Crystal  Space group  Theory  Remark  Formation energy from the elements [eV/atom]
Zr₃O  P6₃22, hexagonal  SCAN  doubtful: it includes the strain energy of another functional's geometry  -1.56